Calculated properties

1. yttrium and tantalum co-doped Hf0.5Zr0.5O2, monoclinic P21/c polymorph, 6.25% and 6.25% of cation sites respectively, polar-phase (001) in-plane lattice, ε_∥ = -2%, this phase in its lowest-energy epitaxial orientation, single quasirandom Hf14Zr14Y2Ta2O64 supercell: r2SCAN+rVV10 (remark: not checked against measurements) mean static k value at fixed strain 18.0, static ε_zz at fixed strain, z along the film normal, the long axis along z and the twofold axis normal to z 15.4, mean optical dielectric constant 4.78, lowest principal static dielectric constant at constant strain 15.0, second-largest principal static permittivity at constant strain 19.1, ε_max^S (static, largest principal value) 19.9
2. Ti-doped m-Hf0.5Zr0.5O2 (P21/c), 6.25 cat% Ti, polar-phase (001) in-plane lattice, ε_∥ = -2%, this phase in its lowest-energy epitaxial orientation, single quasirandom Hf15Zr15Ti2O64 supercell: r2SCAN (remark: not checked against measurements) mean static k value at fixed strain 19.2, static ε_zz at fixed strain, z along the film normal, the long axis along z and the twofold axis normal to z 16.1, mean optical dielectric constant 4.85, lowest principal static dielectric constant at constant strain 15.6, second-largest principal static permittivity at constant strain 20.6, ε_max^S (static, largest principal value) 21.4
3. polar orthorhombic (Pca21) HfO2 with Y on 6.25% of the cation sites and compensating vacancies on 1.56% of the O sites, with the dopants filling adjacent cation planes in turn, normal to the polar phase's c axis, stress-free, Hf30Y2O63 cell: HSE06 mean static k value at fixed strain 21.1, low-frequency dielectric constant along [100], the long axis, at constant strain 18.6, b-axis static k value at fixed strain 22.1, clamped static relative permittivity along the polar axis c 22.5
4. tetragonal (P42/nmc) Hf0.5Zr0.5O2 with Y on 3.12% of the cation sites, Gd on 3.12% of the cation sites and compensating vacancies on 1.56% of the O sites, stress-free, one quasi-random Hf15Zr15YGdO63 cell: r2SCAN (remark: the same calculation in r2SCAN+rVV10 missed its lab check) mean static k value at fixed strain 61.0, lowest principal static dielectric constant at constant strain 20.6, second-largest principal static permittivity at constant strain 71.4, ε_max^S (static, largest principal value) 91.0
5. TiO2 (anatase, 8 f.u.) with Ti partially replaced by 1 Y and 1 Ta, lowest-energy configuration found, relaxed to zero stress, space group P1, parent anatase axes with a ≤ b, single domain at 0 K and constant strain: LDA (remark: the same calculation in r2SCAN+rVV10 missed its lab check; the cell is polar, so this may be a frozen ferroelectric's response) orientationally averaged static dielectric constant 75.2, static k-value in the a direction 49.2, static relative permittivity along the b axis 155, c-axis static dielectric constant 21.7
6. a (001) superlattice of rutile TiO2 and ZrO2, 7 and 1 cation planes in turn, stress-free, space group Pmna, the ideal rutile cell's axes a ≤ b, single domain at 0 K and fixed strain: r2SCAN+rVV10 with PBEsol's Born charges and ε∞ (remark: this method missed its lab check; undoped rutile TiO2 comes out much too soft) orientationally averaged static dielectric constant 191, out-of-plane static dielectric constant 269, static k-value in the a direction 152, static relative permittivity along the b axis 152, c-axis static dielectric constant 269
7. Sr-doped tetragonal (P42/nmc) HfO2 with Sr on 3.12% of cation sites and compensating vacancies on 1.56% of O sites, polar-phase (111) in-plane lattice, ε_∥ = +1%, this phase in its lowest-energy epitaxial orientation, single quasirandom Hf31SrO63 supercell: LDA (remark: the same calculation in r2SCAN+rVV10 missed its lab check; the tetragonal cell is distorted, and is tetragonal only on average) mean static k value at fixed strain 27.4, zero-frequency out-of-plane permittivity, strain-clamped, with the fourfold axis roughly 55° from the film normal 23.7, lowest principal static dielectric constant at constant strain 21.4, second-largest principal static permittivity at constant strain 25.9, ε_max^S (static, largest principal value) 34.8
8. La-doped tetragonal (P42/nmc) HfO2 with La on 6.25% of cation sites and compensating vacancies on 1.56% of O sites, polar-phase (111) in-plane lattice, ε_∥ = -3%, this phase in its lowest-energy epitaxial orientation, single quasirandom Hf30La2O63 supercell: LDA (remark: the same calculation in r2SCAN+rVV10 missed its lab check; the tetragonal cell is distorted, and is tetragonal only on average) mean static k value at fixed strain 35.8, zero-frequency out-of-plane permittivity, strain-clamped, with the fourfold axis roughly 55° from the film normal 50.3, lowest principal static dielectric constant at constant strain 25.1, second-largest principal static permittivity at constant strain 25.7, ε_max^S (static, largest principal value) 56.6
9. rutile TiO2 with 1 Ti replaced by Be and 1 oxygen vacancy in a supercell of 16 formula units, lowest-energy arrangement identified, unstressed, P1, a ≤ b in the ideal rutile setting, single-domain constant-strain response at 0 K: PBEsol (remark: the same calculation in r2SCAN+rVV10 missed its lab check; the rutile cell is partly reconstructed; the rutile cell can't hold a distortion that may lower it; the cell is polar, so this may be a frozen ferroelectric's response; undoped rutile TiO2 comes out much too soft) orientationally averaged static dielectric constant 155, static k-value in the a direction 99.1, static relative permittivity along the b axis 115, c-axis static dielectric constant 251
10. Be-doped tetragonal (P42/nmc) HfO2 with Be on 9.38% of cation sites and compensating vacancies on 4.69% of O sites, fully relaxed Hf29Be3O61 supercell, one special quasi-random structure: r2SCAN+rVV10 (remark: this method missed its lab check; the tetragonal cell is distorted, and is tetragonal only on average) mean static k value at fixed strain 28.1, lowest principal static dielectric constant at constant strain 19.4, second-largest principal static permittivity at constant strain 24.4, ε_max^S (static, largest principal value) 40.5
11. Pca2_1 ZrO2:Ge with 3.12% Ge on the cation sublattice and 3.12% uncompensated O vacancies on the O sublattice, fully relaxed Zr31GeO62 supercell, one special quasi-random structure: r2SCAN (remark: not checked against measurements) mean static k value at fixed strain 26.2, mean optical dielectric constant 5.28, low-frequency dielectric constant along [100], the long axis, at constant strain 21.6, b-axis static k value at fixed strain 28.5, clamped static relative permittivity along the polar axis c 28.6
12. P21/c HfO2 co-doped with 12.5% Al and 6.25% Si on the cation sublattice, charge-compensated by vacancies on 3.12% of O sites, fully relaxed Hf26Al4Si2O62 supercell, one special quasi-random structure: LDA mean static k value at fixed strain 17.7, lowest principal static dielectric constant at constant strain 15.5, second-largest principal static permittivity at constant strain 18.3, ε_max^S (static, largest principal value) 19.2
13. HfO2, tetragonal, S.G. P42/nmc, 6.25% of cation sites occupied by Ce, polar-phase (111) in-plane lattice, ε_∥ = -2%, this phase in its lowest-energy epitaxial orientation, single quasirandom Hf30Ce2O64 supercell: LDA (remark: the same calculation in r2SCAN+rVV10 missed its lab check; the tetragonal cell is distorted, and is tetragonal only on average) mean static k value at fixed strain 23.0, zero-frequency out-of-plane permittivity, strain-clamped, with the fourfold axis roughly 55° from the film normal 19.8, lowest principal static dielectric constant at constant strain 16.9, second-largest principal static permittivity at constant strain 22.8, ε_max^S (static, largest principal value) 29.2
14. Sn-doped m-Hf0.5Zr0.5O2 (P21/c), 6.25 cat% Sn, polar-phase (001) in-plane lattice, ε_∥ = +2%, this phase in its lowest-energy epitaxial orientation, single quasirandom Hf15Zr15Sn2O64 supercell: r2SCAN (remark: not checked against measurements) mean static k value at fixed strain 18.9, static permittivity normal to the film at fixed strain, with its long axis in the film's plane and its twofold axis in the film's plane 21.6, mean optical dielectric constant 4.67, lowest principal static dielectric constant at constant strain 15.7, second-largest principal static permittivity at constant strain 19.3, ε_max^S (static, largest principal value) 21.7
15. In-substituted polar orthorhombic HfO2 with In on 18.8% of cation sites and 4.69% of the O sites vacant to compensate it, fully relaxed Hf26In6O61 supercell, one special quasi-random structure: r2SCAN (remark: the polar phase is strongly distorted) mean static k value at fixed strain 23.2, low-frequency dielectric constant along [100], the long axis, at constant strain 20.4, b-axis static k value at fixed strain 23.3, clamped static relative permittivity along the polar axis c 25.8
16. monoclinic Hf0.5Zr0.5O2 (P21/c) with uncompensated O vacancies on 3.12% of O sites, polar-phase (001) in-plane lattice, ε_∥ = +2%, this phase in its lowest-energy epitaxial orientation, single quasirandom Hf16Zr16O62 supercell: PBEsol (remark: not checked against measurements) mean static k value at fixed strain 19.7, static permittivity normal to the film at fixed strain, with its long axis in the film's plane and its twofold axis in the film's plane 22.8, mean optical dielectric constant 5.63, lowest principal static dielectric constant at constant strain 16.5, second-largest principal static permittivity at constant strain 19.8, ε_max^S (static, largest principal value) 22.8
17. polar orthorhombic (Pca21) ZrO2 with Sr on 6.25% of the cation sites and compensating vacancies on 3.12% of the O sites, with the dopants filling adjacent cation planes in turn, normal to the polar phase's b axis, stress-free, Zr30Sr2O62 cell: PBEsol mean static k value at fixed strain 26.5, low-frequency dielectric constant along [100], the long axis, at constant strain 23.9, b-axis static k value at fixed strain 27.2, clamped static relative permittivity along the polar axis c 28.5
18. polar orthorhombic (Pca21) ZrO2 with Lu on 6.25% of the cation sites and compensating vacancies on 1.56% of the O sites, (001) film at 0% biaxial strain, one quasi-random Zr30Lu2O63 cell: PBEsol (remark: not checked against measurements) mean static k value at fixed strain 26.1, clamped out-of-plane dielectric constant of the film (static) 28.0, mean optical dielectric constant 5.43, low-frequency dielectric constant along [100], the long axis, at constant strain 22.2, b-axis static k value at fixed strain 28.0, clamped static relative permittivity along the polar axis c 28.0
19. Al-substituted polar orthorhombic HfO2 with Al on 6.25% of cation sites and 1.56% of the O sites vacant to compensate it, (001)-oriented film at +2% biaxial strain, single Hf30Al2O63 special quasirandom structure: LDA (remark: not checked against measurements) mean static k value at fixed strain 24.2, clamped out-of-plane dielectric constant of the film (static) 25.4, mean optical dielectric constant 5.04, low-frequency dielectric constant along [100], the long axis, at constant strain 20.2, b-axis static k value at fixed strain 26.9, clamped static relative permittivity along the polar axis c 25.4
20. polar orthorhombic (Pca21) HfO2 with Ba on 3.12% of the cation sites and compensating vacancies on 1.56% of the O sites, (001) film at +3% biaxial strain, one quasi-random Hf31BaO63 cell: PBEsol (remark: not checked against measurements) mean static k value at fixed strain 28.6, clamped out-of-plane dielectric constant of the film (static) 30.7, mean optical dielectric constant 5.07, low-frequency dielectric constant along [100], the long axis, at constant strain 22.3, b-axis static k value at fixed strain 32.8, clamped static relative permittivity along the polar axis c 30.7
21. monoclinic (P21/c) HfO2 with uncompensated vacancies on 3.12% of the O sites, clamped to the polar phase's (111) plane at -2% biaxial strain, in its own lowest orientation, Hf32O62 cell: LDA (remark: not checked against measurements; the monoclinic phase is strongly distorted) mean static k value at fixed strain 21.5, clamped static ε_⊥, with the long axis at approx. 55° and the twofold axis at approx. 55° to the film normal and the normal within its acute angle 19.5, mean optical dielectric constant 5.50, lowest principal static dielectric constant at constant strain 15.5, second-largest principal static permittivity at constant strain 20.3, ε_max^S (static, largest principal value) 28.6
22. anatase TiO2:Sc (2 Sc replacing Ti, 1 O vacancy, 8-formula-unit cell), lowest-energy configuration found, relaxed to zero stress, space group P1, parent anatase axes with a ≤ b, single domain at 0 K and constant strain: r2SCAN+rVV10 with PBEsol's Born charges and ε∞ (remark: this method missed its lab check; the anatase cell is probably only metastable; the anatase cell is partly reconstructed) orientationally averaged static dielectric constant 22.2, static k-value in the a direction 18.7, static relative permittivity along the b axis 25.8, c-axis static dielectric constant 22.1
23. rutile-phase TiO2 with 1 substitutional Zr on the Ti sublattice per 8-formula-unit supercell, (110) film clamped to the lattice of RuO2, space group C2, the ideal rutile cell's axes a ≤ b, single domain at 0 K and fixed strain: LDA (remark: the same calculation in r2SCAN+rVV10 missed its lab check; functionals give different space groups; for one orientation of the dopants; the cell is polar, so this may be a frozen ferroelectric's response; undoped rutile TiO2 comes out much too soft) orientationally averaged static dielectric constant 315, static relative permittivity along the film normal 179, static k-value in the a direction 197, static relative permittivity along the b axis 197, c-axis static dielectric constant 550
24. anatase TiO2 with 1 In for Ti and 1 Cl for O in 8 formula units, lowest arrangement found, stress-free, space group P1, the ideal anatase cell's axes a ≤ b, single domain at 0 K and fixed strain: LDA (remark: the same calculation in r2SCAN+rVV10 missed its lab check; functionals give different forms of the anatase cell; functionals disagree on how polar it is; the cell is polar, so this may be a frozen ferroelectric's response; one mode may be slightly unstable) orientationally averaged static dielectric constant 47.3, static k-value in the a direction 60.5, static relative permittivity along the b axis 56.4, c-axis static dielectric constant 24.9
25. Hf0.5Zr0.5O2, tetragonal, S.G. P42/nmc, 6.25% of cation sites occupied by Si, polar-phase (001) in-plane lattice, ε_∥ = +1%, this phase in its lowest-energy epitaxial orientation, single quasirandom Hf15Zr15Si2O64 supercell: PBEsol (remark: the same calculation in r2SCAN+rVV10 missed its lab check; the tetragonal cell is distorted, and is tetragonal only on average; linear only in small fields) mean static k value at fixed strain 28.5, zero-frequency out-of-plane permittivity, strain-clamped, with in-plane fourfold axis 33.4, lowest principal static dielectric constant at constant strain 20.1, second-largest principal static permittivity at constant strain 28.4, ε_max^S (static, largest principal value) 37.0
26. tetragonal (P42/nmc) Hf0.5Zr0.5O2 with Gd on 6.25% of the cation sites and compensating vacancies on 1.56% of the O sites, clamped to the polar phase's (111) plane at +3% biaxial strain, in its own lowest orientation, one quasi-random Hf15Zr15Gd2O63 cell: r2SCAN (remark: the same calculation in r2SCAN+rVV10 missed its lab check; the tetragonal cell is distorted, and is tetragonal only on average) mean static k value at fixed strain 32.4, zero-frequency out-of-plane permittivity, strain-clamped, with the fourfold axis roughly 55° from the film normal 24.1, lowest principal static dielectric constant at constant strain 22.5, second-largest principal static permittivity at constant strain 28.5, ε_max^S (static, largest principal value) 46.3
27. Mg-substituted polar orthorhombic ZrO2 with Mg on 3.12% of cation sites and 1.56% of the O sites vacant to compensate it, (001)-oriented film at +2% biaxial strain, single Zr31MgO63 special quasirandom structure: r2SCAN+rVV10 (remark: not checked against measurements) mean static k value at fixed strain 27.2, clamped out-of-plane dielectric constant of the film (static) 29.1, mean optical dielectric constant 4.96, low-frequency dielectric constant along [100], the long axis, at constant strain 22.0, b-axis static k value at fixed strain 30.4, clamped static relative permittivity along the polar axis c 29.1
28. monoclinic (P21/c) ZrO2 with Ti on 12.5% of the cation sites, clamped to the polar phase's (001) plane at +2% biaxial strain, in its own lowest orientation, one quasi-random Zr28Ti4O64 cell: LDA (remark: not checked against measurements) mean static k value at fixed strain 21.2, static permittivity normal to the film at fixed strain, with its long axis in the film's plane and its twofold axis in the film's plane 24.7, mean optical dielectric constant 5.52, lowest principal static dielectric constant at constant strain 17.2, second-largest principal static permittivity at constant strain 21.7, ε_max^S (static, largest principal value) 24.7
29. rutile TiO2 with 2 Ti replaced by Al and 1 oxygen vacancy in a supercell of 8 formula units, min-energy config. found, (101) film, +1% biaxial strain, SG P1, ideal rutile axes, monodomain, 0 K, const. strain: LDA (remark: the same calculation in r2SCAN+rVV10 missed its lab check; undoped rutile TiO2 comes out much too soft) orientationally averaged static dielectric constant 44.0, static relative permittivity along the film normal 60.1, static k-value in the a direction 29.6, static relative permittivity along the b axis 30.1, c-axis static dielectric constant 72.5
30. Ge-substituted Pca2₁ ZrO2, 6.25% of cation sites, (001)-oriented film at +2% biaxial strain, single Zr30Ge2O64 special quasirandom structure: LDA (remark: not checked against measurements) mean static k value at fixed strain 28.2, clamped out-of-plane dielectric constant of the film (static) 30.5, mean optical dielectric constant 5.43, low-frequency dielectric constant along [100], the long axis, at constant strain 21.5, b-axis static k value at fixed strain 32.7, clamped static relative permittivity along the polar axis c 30.5
31. tetragonal (P42/nmc) HfO2 with B on 6.25% of the cation sites and compensating vacancies on 1.56% of the O sites, stress-free, one quasi-random Hf30B2O63 cell: r2SCAN+rVV10 (remark: this method missed its lab check; the tetragonal cell is distorted, and is tetragonal only on average) mean static k value at fixed strain 28.1, lowest principal static dielectric constant at constant strain 19.8, second-largest principal static permittivity at constant strain 28.8, ε_max^S (static, largest principal value) 35.6
32. monoclinic (P21/c) ZrO2 with Sr on 6.25% of the cation sites and compensating vacancies on 3.12% of the O sites, stress-free, one quasi-random Zr30Sr2O62 cell: PBEsol mean static k value at fixed strain 21.3, lowest principal static dielectric constant at constant strain 18.0, second-largest principal static permittivity at constant strain 21.7, ε_max^S (static, largest principal value) 24.1